Simulation summary

| crystal | symmetry | system | method | remark | result |
|---|---|---|---|---|---|
| MgAl2O4 spinel | Fd-3m | K on Al's site | r2SCAN with HSE06 band edges + a polaron self-interaction correction | such peaks were too low in GaN | emission peak energy for radiative electron capture in charge state -1 3.15 eV |
| trigonal YOF | - | point defect As_O | r2SCAN with HSE06 band edges | a charge may not be stable; such peaks were too low in GaN; this method missed its lab check on levels | peak photon energy emitted if hole capture by the -1 charge state is radiative 2.39 eV |
| Aurivillius-phase SrBi2Ta2O9 | Cmc21 | Fe on Ta's site | r2SCAN with HSE06 band edges | a charge may not be stable; such peaks were too low in GaN; this method missed its lab check on levels | emission peak energy for radiative electron capture in charge state -1 0.81 eV |